Calculated properties

K2NaAlH5 (Amm2) was studied in r²SCAN, where its magnetic moment equals 0.00 μB per atom.
Within r²SCAN, Ti3Ni3AlSi2 (P-62m) is found to have a magnetic moment of 0.00 μB per atom.
triclinic NaBi(IO<sub>3</sub>)<sub>4</sub> (P1) was studied in PBE, where its magnetic moment equals 0.00 μB per atom.
Ba2Cu4Zr3S10 (C2/m) was studied in PBEsol, where its formation energy equals -1.32 eV per atom.
Within r²SCAN, orthorhombic LiCaSb (Pnma) is found to have a computed band gap of 1.00 eV.
Within r²SCAN, cubic MgSc<sub>2</sub>O<sub>4</sub> (Fd-3m) is found to have a magnetic moment of 0.00 μB per atom.
Within r2SCAN+rVV10, trigonal YAgTe<sub>2</sub> (P-3m1) is found to have a volume of 28.3 Å³ per atom.
Within r2SCAN+rVV10, orthorhombic TiMo (Cmme) is found to have a magnetic moment of 0.00 μB per atom.